* Hf3ZrMo4Si4 (space group Pm): SevenNet-l3i5 (machine-learned potential) formation energy per atom -0.7 eV atom⁻¹